Computed values

## WMoN2 in P3m1
PET-MAD-S 1.6 (machine-learned potential) results
atomic volume: 10 Å3/atom

## AsHg3P in P-6m2
PBE+D3 results
atomic volume: 26 Å3/atom

## C5HfNb2Ta2 in P1, ordered variant in Cm
PET-OMAD-S (machine-learned potential) results
atomic volume: 11 Å3/atom

## ordered In0.5Ga0.5Se in R3m, uniaxial strain ∥ [1-100]: +3%
PET-OMAD-S+D3(BJ) (machine-learned potential) results
atomic volume: 25 Å3/atom